Simulation summary

YScAl2Ge2 in Pm
functional: HSE
calculated E_gap: 0.00 eV

Mg2YBiO6 in No. 146
functional: GGA-PBEsol
remark: without LO-TO splitting
top zone-centre optical mode: 604 cm⁻¹